Calculated properties

formula  case  functional  remark  result
HCOOH* → CHOH* + O* on Mo(321) precovered with 3.6 N(CH3)2/nm²  1.11 nm² cell  RPBE//rev-vdW-DF2  an adsorbed state may be short-lived  reverse activation barrier from the separately adsorbed products 1.25 eV
the reaction AlH(CH3)2* → AlH(CH3)* + CH3* on Al-terminated γ-TiAl(110) precovered with 4.4 N(CH3)2 per nm²  1.37 nm² cell  rev-vdW-DF2  this method missed its lab check on clean surfaces' barriers; the layer rearranges into a higher form than its reference, and a lower one may exist; only an estimate, as no saddle converged; further bonds break past the saddle  reverse activation barrier from the separately adsorbed products 1.46 eV; energy of the transition state relative to the gas-phase reactant -0.17 eV
elementary step CH3CH2I* → CH2CH2I* + H* on Cl-covered Ir(111) with 7.8 preadsorbed Cl atoms per nm²  1.03 nm² cell  RPBE//rev-vdW-DF2  the barrier may be too high, as the path starts above the reactants' lowest state; the layer rearranges into a higher form than its reference, and a lower one may exist; the search may have missed a lower arrangement of the layer  reverse activation barrier from the separately adsorbed products 0.11 eV; energy of the transition state relative to the gas-phase reactant 2.12 eV; energy of the transition state less that on the clean surface, both relative to the gas 1.98 eV
SiH3–H bond-breaking step SiH4* → SiH3* + H* on Si-terminated TaSi2(10-12) with 3.9 N(CH3)2 nm⁻² preadsorbed  1.53 nm² cell  rev-vdW-DF2  this method missed its lab check on clean surfaces' barriers; the surface itself rearranges; the layer rearranges into a higher form than its reference, and a lower one may exist  reverse activation barrier from the separately adsorbed products 0.60 eV
MoCl* → Mo* + Cl* on Si-terminated Mo3Si(110) with 5.9 O/nm² precoverage  1.35 nm² cell  RPBE//rev-vdW-DF2  the layer rearranges into a higher form than its reference, and a lower one may exist; the barrier may be too high, as the path starts above the reactants' lowest state  reverse activation barrier from the separately adsorbed products 0.33 eV
reaction HCl* → Cl* + H* on Ni-terminated δ-Ni2Si(100) (axes b < a < c) precovered with 5.7 Cl per nm²  1.05 nm² cell  rev-vdW-DF2  this method missed its lab check on clean surfaces' barriers  reverse activation barrier from the separately adsorbed products 0.83 eV
the reaction SiH4* → SiH3* + H* on Si-terminated NbSi2(10-12) precovered with 7.8 CH3 per nm²  1.53 nm² cell  RPBE//rev-vdW-DF2  the surface itself rearranges; the layer rearranges into a higher form than its reference, and a lower one may exist; may include a further rebuilding of the surface  reverse activation barrier from the separately adsorbed products 0.76 eV; energy of the transition state less that on the clean surface, both relative to the gas 0.82 eV
the reaction Si3H8* → SiH3SiH2* + SiH3* on Si-terminated CoSi2(111) precovered with 3.6 CO per nm²  1.12 nm² cell  r²SCAN+rVV10//rev-vdW-DF2  the same calculation in rev-vdW-DF2 missed its lab check on clean surfaces' barriers; an adsorbed state may be short-lived  reverse activation barrier from the separately adsorbed products 2.09 eV